1. (100)-oriented orthorhombic CoNiSn3 surface (Pnma): DFT (r2SCAN) r2SCAN molecular adsorption energy of H2S -0.16 eV